MgHfTa2O8 in C2, neutral V_{Ta} (site 1 of 2), periodic cell with 24 atoms
functional: PBE
net spin moment of the cell: 5 μB

Li3SbTe4 in P-43m, neutral Te_{Sb}, periodic cell with 32 atoms
functional: PBEsol
net spin moment of the cell: 0.989 μB
largest spin moment on one atom: 0.088 μB

W2S3Se in P-3m1, F_{S} (site 2 of 3), F doping level: 5.56%
functional: PBE+D3(BJ)
remark: doubtful
net spin moment of the cell: 0.465 μB
largest spin moment on one atom: 0.090 μB

SnSi3 in P3m1, Sb_{Sn}, 1 out of 9
functional: PBE
remark: doubtful
net spin moment of the cell: 0.482 μB
largest spin moment on one atom: 0.007 μB

YScSi2O7 in C2, neutral Li_{i}, periodic cell with 33 atoms
functional: PBEsol
remark: doubtful: the moment doesn't fit the electron count, so bands are partly filled on this k-mesh
net spin moment of the cell: 0.803 μB
largest spin moment on one atom: 0.209 μB

ScInAl2O6 in R3, Hf_{Sc}, 1 out of 4
functional: r²SCAN
remark: doubtful
net spin moment of the cell: 0.407 μB
largest spin moment on one atom: 0.014 μB

AlN in R3m, Pb_{Al}, doped at 1 in 16, biaxially strained by +2.25% in the (111) plane
functional: PBEsol+D3
net spin moment of the cell: 0.969 μB
largest spin moment on one atom: 0.186 μB

InGaS2 in P63mc, Si substituting for Ga, under +1.5% of biaxial strain in the (0001) plane, 12.5% Si
functional: PBE+D3(BJ)
remark: doubtful
net spin moment of the cell: 0.000 μB
largest spin moment on one atom: 0.000 μB